URh2Si2 in Fmmm by LDA (remark: doubtful: it includes the strain energy of another functional's geometry) => ΔH$_{f}$ -0.77 eV atom⁻¹
ordered In$_{0.6}$Al$_{0.4}$P$_{0.2}$Sb$_{0.8}$ in Cm by PBEsol => ΔH$_{f}$ -0.12 eV atom⁻¹
CrHf$_{2}$Ni in P4/mmm by PBEsol => ΔH$_{f}$ -0.16 eV atom⁻¹
Ga4Al3As7 in P1 by LDA => ΔH$_{f}$ -0.40 eV atom⁻¹
AsLiO$_{2}$ in P2$_{1}$/m by PBEsol+D3(BJ) (remark: doubtful: it relaxed to a cell whose proportions differ from the given one's by over 8%) => ΔH$_{f}$ -1.52 eV atom⁻¹
SrIr2Si2 in I4/mmm by r2SCAN+rVV10 (remark: doubtful: it includes the strain energy of another functional's geometry) => ΔH$_{f}$ -0.96 eV atom⁻¹
ε-Cu$_{3}$Sn in Pmmn by r2SCAN+SOC (remark: doubtful: it includes the strain energy of another functional's geometry) => ΔH$_{f}$ 0.03 eV atom⁻¹ [measured: formation enthalpy = -32.8 kJ/mol (orthorhombic Cu3Ti type)]
FeRh$_{3}$ in P6$_{3}$/mmc by MACE-MPA-0 (machine-learned potential) (remark: not the ground state) => ΔH$_{f}$ -0.04 eV atom⁻¹
ordered Cd$_{0.8}$Hg$_{0.2}$O in I4/m by PBEsol => ΔH$_{f}$ -0.91 eV atom⁻¹
Si2H4O2SSe in Pc by MS-PBEl (remark: doubtful: it includes the strain energy of another functional's geometry) => ΔH$_{f}$ -0.42 eV atom⁻¹
InLiNiZr in P4/nmm by LAK (remark: doubtful: it includes the strain energy of another functional's geometry) => ΔH$_{f}$ -0.19 eV atom⁻¹
ordered GaTe$_{0.5}$S$_{0.5}$ in P4/mmm by PET-OMat-S (machine-learned potential) => ΔH$_{f}$ -0.21 eV atom⁻¹